{"compound": "rhombohedral Bi2Mg15Te12", "space_group": "R-3", "method": "r2SCAN+rVV10", "ΔHf [eV per atom]": -0.80}
{"compound": "trigonal Li6Hf2TiN6", "space_group": "P-31m", "method": "DFT (r2SCAN)", "ΔHf [eV per atom]": -1.30}
{"compound": "hexagonal CaCu5", "space_group": "P6/mmm", "method": "DFT (r2SCAN)", "ΔHf [eV per atom]": -0.12}
{"compound": "monoclinic Si15C16P", "space_group": "Pm", "method": "r2SCANh", "ΔHf [eV per atom]": -0.22}
{"compound": "tetragonal HgSc7N7", "space_group": "P4/mmm", "method": "DFT (r2SCAN)", "ΔHf [eV per atom]": -1.93}
{"compound": "hexagonal GdSc3S6", "space_group": "P63/m", "method": "DFT (r2SCAN)", "ΔHf [eV per atom]": -2.21}
{"compound": "tetragonal Cu2BeSiSe4", "space_group": "I-42m", "method": "r2SCAN+rVV10", "ΔHf [eV per atom]": -0.47}
{"compound": "Rb2La5In2Te6", "space_group": "P-3m1", "method": "r2SCAN+rVV10", "ΔHf [eV per atom]": -1.57}